Simulation summary

Task: estimate the MACE-MPA-0 (machine-learned potential) result for Mn₄Rh₄CuIr₃Si₄ [P4̄3m, No. 215].
Answer: bulk modulus 210 GPa

Q: What does PBEsol give for LaCoAl₆ [P4/mmm, No. 123] (cell parameters taken from LaCoGa₆)?
A: The density of states within about 0.2 eV of the Fermi level is 0.405 states/eV per atom, the shear modulus (Hill average) is 57.49 GPa, the Young's modulus (Hill average) is 146.3 GPa, the elastic constant C11 is 185.9 GPa, the elastic constant C12 is 51.92 GPa and the elastic constant C13 is 72.07 GPa.

Q: What does LDA give for Ag₈CuSn₃ [P3m1, No. 156] (under 1 GPa) (remark: doubtful)?
A: The density of states within about 0.4 eV of the Fermi level is 0.354 states/eV per atom.

Task: estimate the r2SCAN+D3(BJ) result for SnTiBr₆ [C2/m, No. 12] (cell parameters taken from SnZrBr₆).
Answer: shear modulus (Hill average) 8.29 GPa, Young's modulus (Hill average) 20.24 GPa and Poisson's ratio (Hill average) 0.221

Task: estimate the r²SCAN result for YNi2Ge2 [P4/nmm] (on the lattice of YPt2Ge2).
Answer: mean distance to the nearest neighbour 2.636 Å and mean distance from the Ni site to its first shell of neighbours 2.485 Å

Task: estimate the HSE06 result for SrSnZr₂O₆ [R3, No. 146] (under 16 GPa).
Answer: change in volume -20.74 %

Task: estimate the SevenNet-0 (machine-learned potential) result for ScMoFe [Imma, No. 74].
Answer: volume 17 Å³/atom

Task: estimate the MACE-MPA-0 (machine-learned potential) result for MnRu4Pb3 [I4/mmm] (+0.8% biaxial strain in the (001) plane).
Answer: volume 17 Å³/atom